Computed values

BaSrLuBiO6 in F-43m, No. 216
functional: BLYP+D3
ω_max(Γ) of the simulation cell: 673.8 cm^-1